InGaZnO<sub>4</sub> in a low-density amorphous state at 5.53 g/cm³, Zn atom (bonded to 5 O at 1.86 to 2.47 Å), defect-free quenched configuration #3 by r²SCAN with semicore states (remark: such values missed their lab check; a learned potential made the glass) -> QCC C_Q for Zn-67 -39.5 MHz
amorphous In-Ga-Zn oxide (In:Ga:Zn = 1:1:2), Zn atom (bonded to 4 O; 3.40 Å from the defect) at interstitial H (charge +1; as a hydroxyl; nearest metals Zn at 2.5 Å, Zn at 2.6 Å, In at 2.8 Å, Zn at 2.8 Å and Zn at 2.9 Å) by r2SCAN (remark: such values missed their lab check; a learned potential made the glass) -> QCC C_Q for Zn-67 -16.6 MHz, asymmetry parameter η of the electric field gradient tensor 0.75
amorphous In-Ga-Zn oxide (In:Ga:Zn = 1:3:6), Zn atom (bonded to 4 O; 3.79 Å from the defect) at an O vacancy holding one H (charge -1; as H on metal; the missing O was bonded to 1 In, 1 Ga and 2 Zn; nearest metals Ga at 1.9 Å, Zn at 2.0 Å, Zn at 2.3 Å, In at 2.9 Å and Zn at 3.5 Å) by HSE06 on r²SCAN geometries (remark: such values missed their lab check; a learned potential made the glass; it may ionize in a larger cell; metals trap two of the electrons, and in HSE06 such forms are almost never as stable as charge +1; the sign means little, as η is near 1) -> QCC C_Q for Zn-67 -20.2 MHz
amorphous In-Zn mixed oxide with a molar In-to-Zn ratio of 1:3, Zn atom (bonded to 4 O at 1.90 to 2.04 Å) (the higher in coupling of 2 such), defect-free quenched configuration #2 by r²SCAN with semicore states (remark: such values missed their lab check; a learned potential made the glass) -> QCC C_Q for Zn-67 18.6 MHz